First-principles data

Q: What does rev-vdW-DF2//r2SCAN+rVV10 give for the reaction F* + MoOCl4 → Cl* + MoOFCl3 on amorphous HfO2 with 6.7 F per nm² (1.19 nm² cell) (remark: not checked against measurements; one patch of a glass that a learned potential made; the slab has a lower form)?
A: The reaction energy (from the separated reactants to the adsorbed products) is -1.04 eV, the reaction energy (from the separated reactants to the separated products) is 0.17 eV and the desorption energy of the gaseous product is 1.21 eV.